Calculated properties

the Rh-Co-Ni compound Rh4CoNi5 (C2/m, monoclinic) was studied in HSE06 hybrid DFT, where its mean density of states in a window of roughly ±0.2 eV centred on E_F equals 0.374 states/eV per atom, its DOS spin polarization near E_F equals -29.35 % and its largest local magnetic moment (spin contribution) equals 2.417 μ_B.

AlSCl (P3m1, trigonal) was studied in HSE06+D3, where its bulk elastic modulus equals 23 GPa.

Within DFT-LDA, a Nb substitutional on Zn (Nb_{Zn}) in ZnAl2O4 spinel (Fd-3m, cubic) (1 out of 8) (remark: doubtful: the moment doesn't fit the electron count, so bands are partly filled on this k-mesh) is found to have a total magnetization of the cell of 2.482 μ_B and a largest local magnetic moment (spin contribution) of 1.839 μ_B.

Within DFT (PBEsol), a (001)-oriented surface of scandium indium nitride Sc2InN3 (P4/nmm, tetragonal) (t_film = 13.6 Å) is found to have an electron affinity (EA) of 4.1 eV.

Pt substituting for Cu in Ba2CuO3 (Immm) (1 in 5) was studied in r2SCAN meta-GGA, where its cell length a equals 3.815 Å, its b-axis length equals 4.124 Å, its c lattice constant equals 13.09 Å, its mean dopant–neighbour distance over the 4 closest atoms equals 2.063 Å and its change in average atomic volume equals 0.871 %.

Within DFT (PBEsol), the Mn-Ni-Zn compound MnNi2Zn (I4/mmm, tetragonal) is found to have a polycrystalline longitudinal elastic wave velocity v_l of 5.593 km s⁻¹, a speed of sound (shear waves, polycrystal) of 2.890 km s⁻¹ and a Debye temperature Θ_D from the average sound velocity of 427.5 K.

A (110) film of Ir2CoGe4 (about 10 Å thick (on the ordered crystal's own axes), with Si for the outermost Ge) was studied in HSE06 hybrid DFT, where its mean density of states in a window of roughly ±0.2 eV centred on E_F equals 0.382 states/eV per atom.

HfTaGa (Ima2) was studied in r2SCAN meta-GGA, where its Debye temperature Θ_D from the average sound velocity equals 361.5 K.